chalcopyrite BeN₂Si (I4̄2d), N monovacancy / DD-RSH-CAM (remark: further charges may be stable) / (+3/+1) defect level above the top of the valence band 1.43 eV / (+3/+1) defect level below the bottom of the conduction band 4.38 eV / (+1/0) defect level above the top of the valence band 5.23 eV / donor ionization energy (+1/0) 0.57 eV / acceptor ionization energy (0/-1) 5.61 eV / (0/-1) defect level below the bottom of the conduction band 0.20 eV
(100) Nb₂NiO₆ surface (P4₂/mnm), outermost layer 3 O, subsurface NiNb₂, from the bulk band edges / HSE06 hybrid DFT / VBM depth below vacuum 8.9 eV